First-principles data

According to r2SCAN, a TiAl contact on InAs(110) has an interfacial energy σ of 0.524 J m⁻². According to r2SCAN, MoSi2 on Si(001) has an interfacial energy σ of 1.71 J m⁻². According to r2SCAN, a V contact on Ga$_2$AsP(001) has an interfacial energy σ of -0.0692 J m⁻². At the r2SCAN level, a Nb contact on Ga$_2$AsSb(110) shows an interfacial energy σ of 0.353 J m⁻². At the r2SCAN level, a LaSi$_2$ contact on InGaP$_2$(110) shows an interfacial energy σ of 0.110 J m⁻². At the r2SCAN level, an Ag contact on Cd$_2$SeTe(110) shows an interfacial energy σ of 0.659 J m⁻². At the r2SCAN level, a Zr$_5$Si$_3$ contact on InAlP$_2$(001) shows an interfacial energy σ of -0.189 J m⁻². According to r2SCAN, ZrSi2 on CdSe(10-10) has an interfacial energy σ of -0.345 J m⁻². At the r2SCAN level, Y3Si5 on InAlP2(001) shows an interfacial energy σ of -0.322 J m⁻². At the r2SCAN level, Lu on InAs(001) shows an interfacial energy σ of -2.66 J m⁻². At the r2SCAN level, TaSi2 on InGaAs2(001) shows an interfacial energy σ of 1.44 J m⁻². At the r2SCAN level, an Y$_3$Si$_5$ contact on InAs(110) shows an interfacial energy σ of -0.177 J m⁻². According to r2SCAN, an Au contact on In$_2$AsP(001) has an interfacial energy σ of 0.384 J m⁻². At the r2SCAN level, a Cu contact on BeTe(110) shows an interfacial energy σ of 1.17 J m⁻². According to r2SCAN, a TaB$_2$ contact on InAs(110) has an interfacial energy σ of 1.31 J m⁻². According to r2SCAN, a La contact on BAs(001) has an interfacial energy σ of -2.41 J m⁻². At the r2SCAN level, a CoSi$_2$ contact on Cd$_2$SeTe(110) shows an interfacial energy σ of 1.53 J m⁻². According to r2SCAN, a Tb contact on BeTe(001) has an interfacial energy σ of -1.64 J m⁻². According to r2SCAN, an Y contact on Cd$_2$SeTe(001) has an interfacial energy σ of -3.37 J m⁻². At the r2SCAN level, a C$_{49}$-TiSi$_2$ contact on CdTe(110) shows an interfacial energy σ of 1.11 J m⁻². At the r2SCAN level, a Ru contact on In$_2$AsP(110) shows an interfacial energy σ of 0.923 J m⁻². According to r2SCAN, an Os contact on Ge(001) has an interfacial energy σ of 1.72 J m⁻². At the r2SCAN level, an ErAs contact on Cd$_2$SeTe(110) shows an interfacial energy σ of -0.147 J m⁻². At the r2SCAN level, a TiAl contact on ZnS(001) shows an interfacial energy σ of -0.0491 J m⁻².